Computed values

Task: estimate the ωB97M-V/SMD//B3LYP-D4 with 12 explicit outer waters and a learned potential's vibrations result for the aqueous conversion of [La(HO2)(OH)(H2O)6]⁺ (capped square antiprismatic, singlet, ligand bound by 1 O and 1 OH, protonated at coordinated O) to [La(HO2)(OH)(H2O)5]⁺ (dodecahedral, singlet, ligand bound by 1 O and 1 OH, protonated at coordinated O) (balanced by liquid water; ligand, in any protonation state: peroxide) (remark: not checked against measurements; unsure by about 10 kJ/mol).
Answer: standard ΔG at 25 °C 16.0 kJ/mol

Q: What does PBE0-D3(BJ)/SMD//B3LYP-D4 with no outer waters give for the aqueous conversion of [Zr(NH2O)(OH)(H2O)5]²⁺ (distorted dodecahedral, singlet, ligand bound by 1 O on N and 1 amine N) to [Zr(NH2OH)(OH)2(H2O)4]²⁺ (pentagonal bipyramidal, singlet, ligand bound by 1 O on N, protonated at amine N) (balanced by liquid water; ligand, in any protonation state: hydroxylamine) (remark: not checked against measurements)?
A: The standard ΔG at 25 °C is 3.0 kJ/mol.

Q: What does ωB97M-V/SMD//B3LYP-D4 with 12 explicit outer waters and a learned potential's vibrations give for the aqueous conversion of [La(C3H2O4)(H2O)8]⁺ (tricapped trigonal prismatic, singlet, ligand bound by 1 carboxyl O) to [La(C3H2O4)(H2O)6]⁺ (dodecahedral, singlet, ligand bound by 2 carboxyl O) (balanced by liquid water; ligand, in any protonation state: malonate) (remark: not checked against measurements; unsure by about 10 kJ/mol)?
A: The standard ΔG at 25 °C is 2.0 kJ/mol.

Q: What does r²SCAN-D4/SMD//B3LYP-D4 with no outer waters give for the aqueous conversion of [Ti(C6H4O2)2(H2O)2] (distorted octahedral, singlet, ligand bound by 4 phenolic O) to [Ti(C6H4O2)(C6H5O2)(OH)(H2O)2] (octahedral, singlet, ligand bound by 3 phenolic O, protonated at phenolic O) (balanced by liquid water; ligand, in any protonation state: catecholate) (remark: not checked against measurements)?
A: The standard ΔG at 25 °C is 12.4 kJ/mol.

Task: estimate the r²SCAN-D4/SMD//B3LYP-D4 with no outer waters result for the aqueous conversion of [Pb(HPO4)(H2O)3] (distorted pyramidal, with the ion at the apex, singlet, ligand bound by 1 phosphoryl O, protonated at phosphoryl O) to [Pb(HPO4)(H2O)2] (trigonal pyramidal, singlet, ligand bound by 1 phosphoryl O, protonated at phosphoryl O) (balanced by liquid water; ligand, in any protonation state: phosphate) (remark: not checked against measurements).
Answer: standard ΔG at 25 °C -2.8 kJ/mol

Q: What does LC-ωPBE-D3(BJ)/SMD//B3LYP-D4 with no outer waters give for the aqueous conversion of [GaCl5]²⁻ (trigonal bipyramidal, singlet) to [GaCl5(H2O)]²⁻ (octahedral, singlet) (liquid water as the balancing species) (remark: not checked against measurements)?
A: The standard ΔG at 25 °C is 30.8 kJ/mol.

Task: estimate the ωB97M-V/SMD//B3LYP-D4 with no outer waters result for the aqueous conversion of [Hg(C2H5NO2)(OH)]⁺ (distorted T-shaped, singlet, ligand bound by 1 amine N and 1 carboxyl O, protonated at carboxyl O) to [Hg(C2H5NO2)(OH)(H2O)]⁺ (T-shaped, singlet, ligand bound by 1 carboxyl O, protonated at amine N) (balanced by liquid water; ligand, in any protonation state: glycinate) (remark: not checked against measurements).
Answer: standard ΔG at 25 °C 10.7 kJ/mol

Q: What does ωB97M-V/SMD//B3LYP-D4 with 12 explicit outer waters and a learned potential's vibrations give for the aqueous conversion of [Hf(C2H3O2)(OH)3(H2O)3] (capped octahedral, singlet, ligand bound by 1 carboxyl O) to [Hf(C2H3O2)(OH)3(H2O)2] (pentagonal bipyramidal, singlet, ligand bound by 2 carboxyl O) (balanced by liquid water; ligand, in any protonation state: acetate) (remark: not checked against measurements; unsure by about 10 kJ/mol)?
A: The standard ΔG at 25 °C is 2.0 kJ/mol.

Q: What does r²SCAN-D4/SMD//B3LYP-D4 with no outer waters give for the aqueous conversion of [Hg(NO3)(H2O)5]⁺ (octahedral, singlet, ligand bound by 1 O) to [Hg(NO3)(H2O)3]⁺ (trigonal bipyramidal, singlet, ligand bound by 2 O) (balanced by liquid water; ligand, in any protonation state: nitrate) (remark: not checked against measurements)?
A: The standard ΔG at 25 °C is 5.5 kJ/mol.

Task: estimate the PBE0-D3(BJ)/SMD//B3LYP-D4 with no outer waters result for the aqueous conversion of [Bi(NH3)4(H2O)4]³⁺ (distorted dodecahedral, singlet) to [Bi(NH3)4(H2O)]³⁺ (square pyramidal, singlet) (liquid water as the balancing species) (remark: not checked against measurements).
Answer: standard ΔG at 25 °C -6.2 kJ/mol

Q: What does PBE0-D3(BJ)/SMD//B3LYP-D4 with no outer waters give for the aqueous conversion of [TiO(C6H4O2)(OH)2]²⁻ (distorted square pyramidal, singlet, ligand bound by 2 phenolic O) to [Ti(C6H4O2)(OH)4]²⁻ (octahedral, singlet, ligand bound by 2 phenolic O) (balanced by liquid water; ligand, in any protonation state: catecholate) (remark: not checked against measurements)?
A: The standard ΔG at 25 °C is 15.7 kJ/mol.

Task: estimate the r²SCAN-D4/SMD//B3LYP-D4 with no outer waters result for the aqueous conversion of [Ga(C3H4N2)(OH)(H2O)4]²⁺ (octahedral, singlet, ligand bound by 1 ring N, protonated at ring N) to [Ga(C3H4N2)(OH)(H2O)3]²⁺ (trigonal bipyramidal, singlet, ligand bound by 1 ring N, protonated at ring N) (balanced by liquid water; ligand, in any protonation state: imidazole) (remark: not checked against measurements).
Answer: standard ΔG at 25 °C 15.1 kJ/mol

Q: What does ωB97M-V/SMD//B3LYP-D4 with no outer waters give for the aqueous conversion of [WO2(O2)(OH)]⁻ (roughly trigonal bipyramidal, singlet, ligand bound by 2 O) to [WO2(O2)(OH)(H2O)]⁻ (octahedral, singlet, ligand bound by 2 O) (balanced by liquid water; ligand, in any protonation state: peroxide) (remark: not checked against measurements)?
A: The standard ΔG at 25 °C is 19.9 kJ/mol.

Q: What does r²SCAN-D4/SMD//B3LYP-D4 with no outer waters give for the aqueous conversion of [Hf(C3H2O4)(H2O)6]²⁺ (square antiprismatic, singlet, ligand bound by 2 carboxyl O) to [Hf(C3H3O4)(OH)(H2O)5]²⁺ (dodecahedral, singlet, ligand bound by 2 carboxyl O, protonated at carboxyl O) (balanced by liquid water; ligand, in any protonation state: malonate) (remark: not checked against measurements)?
A: The standard ΔG at 25 °C is 7.8 kJ/mol.

Task: estimate the r²SCAN-D4/SMD//B3LYP-D4 with no outer waters result for the aqueous conversion of [Y(OH)3(H2O)4] (capped octahedral, singlet) to [Y(OH)3(H2O)3] (octahedral, singlet) (balanced by liquid water) (remark: not checked against measurements).
Answer: standard ΔG at 25 °C -12.6 kJ/mol

Task: estimate the LC-ωPBE-D3(BJ)/SMD//B3LYP-D4 with no outer waters result for the aqueous conversion of [In(HO2)2(H2O)5]⁺ (capped octahedral, singlet, ligand bound by 2 O, protonated at O ×2) to [In(HO2)2(H2O)4]⁺ (octahedral, singlet, ligand bound by 2 O, protonated at O ×2) (balanced by liquid water; ligand, in any protonation state: peroxide) (remark: not checked against measurements).
Answer: standard ΔG at 25 °C -26.6 kJ/mol

Task: estimate the ωB97M-V/SMD//B3LYP-D4 with no outer waters result for the aqueous conversion of [Ce(SO4)2(OH)(H2O)5]²⁻ (dodecahedral, doublet, ligand bound by 2 sulfuryl O) to [Ce(SO4)2(OH)(H2O)3]²⁻ (pentagonal bipyramidal, doublet, ligand bound by 3 sulfuryl O) (balanced by liquid water; ligand, in any protonation state: sulfate) (remark: not checked against measurements).
Answer: standard ΔG at 25 °C -14.0 kJ/mol

Task: estimate the PBE0-D3(BJ)/SMD//B3LYP-D4 with no outer waters result for the aqueous conversion of [In(C3H2O4)(OH)(H2O)3] (octahedral, singlet, ligand bound by 2 carboxyl O) to [In(C3H3O4)(OH)2(H2O)3] (octahedral, singlet, ligand bound by 1 carboxyl O, protonated at carboxyl O) (balanced by liquid water; ligand, in any protonation state: malonate) (remark: not checked against measurements).
Answer: standard ΔG at 25 °C 30.6 kJ/mol

Task: estimate the ωB97M-V/SMD//B3LYP-D4 with no outer waters result for the aqueous conversion of [Cd(OH)(H2O)5]⁺ (octahedral, singlet) to [Cd(OH)(H2O)3]⁺ (tetrahedral, singlet) (liquid water as the balancing species) (remark: not checked against measurements).
Answer: standard ΔG at 25 °C 9.0 kJ/mol

Q: What does LC-ωPBE-D3(BJ)/SMD//B3LYP-D4 with no outer waters give for the aqueous conversion of [Zr(C2H3O2)2(OH)2(H2O)] (distorted pentagonal bipyramidal, singlet, ligand bound by 4 carboxyl O) to [Zr(C2H3O2)2(OH)2(H2O)3] (pentagonal bipyramidal, singlet, ligand bound by 2 carboxyl O) (balanced by liquid water; ligand, in any protonation state: acetate) (remark: not checked against measurements)?
A: The standard ΔG at 25 °C is 31.0 kJ/mol.

Task: estimate the PBE0-D3(BJ)/SMD//B3LYP-D4 with no outer waters result for the aqueous conversion of [Cr(OH)(H2O)4]⁺ (square pyramidal, quintet) to [Cr(OH)(H2O)5]⁺ (octahedral, quintet) (liquid water as the balancing species) (remark: not checked against measurements).
Answer: standard ΔG at 25 °C 10.0 kJ/mol

Task: estimate the LC-ωPBE-D3(BJ)/SMD//B3LYP-D4 with no outer waters result for the aqueous conversion of [RuF4(OH)(H2O)]²⁻ (octahedral, doublet) to [RuF4(OH)]²⁻ (square pyramidal, quartet) (liquid water as the balancing species) (remark: not checked against measurements).
Answer: standard ΔG at 25 °C 34.3 kJ/mol

Q: What does r²SCAN-D4/SMD//B3LYP-D4 with no outer waters give for the aqueous conversion of [Ni(C4H5NO4)(H2O)3] (octahedral, triplet, ligand bound by 1 amine N and 2 carboxyl O) to [Ni(C4H5NO4)(H2O)4] (octahedral, triplet, ligand bound by 1 amine N and 1 carboxyl O) (balanced by liquid water; ligand, in any protonation state: iminodiacetate) (remark: not checked against measurements)?
A: The standard ΔG at 25 °C is 32.5 kJ/mol.

Q: What does ωB97M-V/SMD//B3LYP-D4 with 12 explicit outer waters and a learned potential's vibrations give for the aqueous conversion of [Bi(HO2)2(H2O2)(OH)(H2O)] (square pyramidal, singlet, ligand bound by 2 O and 1 OH, protonated at O ×3 and coordinated O) to [Bi(HO2)2(H2O2)(OH)(H2O)2] (octahedral, singlet, ligand bound by 2 O and 1 OH, protonated at O ×3 and coordinated O) (balanced by liquid water; ligand, in any protonation state: peroxide) (remark: not checked against measurements; unsure by about 10 kJ/mol)?
A: The standard ΔG at 25 °C is 9.0 kJ/mol.